We ran hybrid DFT (HSE06) on N on Ga's site in Ga3AlN4 in P-43m and found that its transition level above valence band (+2/+1) is 1.00 eV, its transition level below conduction band (+2/+1) is 2.63 eV, its transition level above valence band (+1/0) is 2.11 eV, its transition level below conduction band (+1/0) is 1.52 eV, its transition level above valence band (0/-1) is 2.40 eV and its transition level below conduction band (0/-1) is 1.23 eV. When S(O)-Ti(Hf) in monoclinic HfO2 in P21/c is calculated with hybrid DFT (HSE06), the transition level above valence band (+4/+2) is 1.87 eV, the transition level below conduction band (+4/+2) is 3.81 eV, the transition level above valence band (+2/0) is 2.02 eV, the transition level below conduction band (+2/0) is 3.67 eV, the transition level above valence band (0/-1) is 3.82 eV and the transition level below conduction band (0/-1) is 1.87 eV. When N(S) in ordered AgAlTe0.5S1.5 in C2 (2b site (0, 0.74, 0.5), under growth conditions most favorable to the defect) is calculated with r2SCAN with HSE06 band edges, the formation energy with Fermi level in mid gap is 2.14 eV. We ran DFT (r2SCAN) on an isolated Ni solute atom in MoRu7 in P-6m2 (remark: it replaces Ru) and found that its heat of solution at saturation is 0.21 eV and its change of volume is -2.6 Å³ per solute atom. When the (011) surface of CuAuF4 in P-1 (ending in half a plane of Cu over F) is calculated with DFT (r2SCAN), the surface energy is 0.27 J/m2. When Sn(As) in As2SSe2 in C2/m (on the 4i (0.11, 0, 0.42) site) is calculated with hybrid DFT (HSE06), the transition level above valence band (+1/-1) is 0.34 eV and the transition level below conduction band (+1/-1) is 0.77 eV. When F on O's site in wolframite-type ScTaO4 in P2/c (site 4g at 0.24 0.12 0.59, in the growth that favours it most) is calculated with r2SCAN with HSE06 band edges, the formation energy with Fermi level in mid gap is -0.80 eV. We ran hybrid DFT (HSE06) on C on O's site in BaBPO5 in P3221 (site 6c at 0.14 0.32 0.96) and found that its transition level above valence band (+2/+1) is 1.68 eV, its transition level below conduction band (+2/+1) is 5.85 eV, its transition level above valence band (-1/-2) is 4.91 eV and its transition level below conduction band (-1/-2) is 2.62 eV. When B(Si) in low carnegieite (AlNaO4Si) (on the 4a site, fractional coordinates 0.22, 0.05, 0.37) is calculated with r2SCAN with HSE06 band edges (remark: further charges may be stable), the zero phonon line (electron capture at charge 0) is 3.45 eV, the relaxation energy (electron capture at charge 0) is 1.66 eV, the mean phonon energy (electron capture at charge 0) is 86 meV, the lower bound on the Huang Rhys factor (electron capture at charge 0) is 19.2, the classical barrier to nonradiative capture (electron capture at charge 0) is 0.49 eV and the emission peak if radiative (electron capture at charge 0) is 1.79 eV. When HLi3O4Te in P21/m is calculated with r2SCAN+rVV10, the layer electron affinity is 0.97 eV, the layer thickness between outermost nuclei is 5.39 Å, the layer spacing in the crystal is 6.00 Å and the shortest contact between layers is 2.31 Å. When the Al2Ge2Sr (10-11) surface in P-3m1 (Al termination above Ge) is calculated with DFT (r2SCAN), the work function is 3.38 eV. When the (0001) surface of KPO2NH in R-3 (ending in H (out of KH) over O, N, P, K (out of KH) and O, from the bulk band edges) is calculated with DFT (r2SCAN), the ionization energy is 6.97 eV.